Calculated properties

We ran MACE-MPA-0 (machine-learned potential) on ordered Ga0.5Al0.5Bi (space group P-4m2, #115) (in the GaAlSb2 lattice) and found that its lowest optical phonon at the zone centre (negative if imaginary) is 34.01 cm⁻¹.
We ran DFT-PBEsol on Co6PtNi (space group P-6m2, #187) (-1% [11-20] uniaxial strain) and found that its lattice constant a is 5.032 Å, its lattice constant c is 4.039 Å, its density is 11.47 g/cm³, its mean distance to the nearest neighbour is 2.442 Å, its shortest distance from Ni to its first shell of neighbours is 2.488 Å and its longest distance from Ni to its first shell of neighbours is 2.517 Å.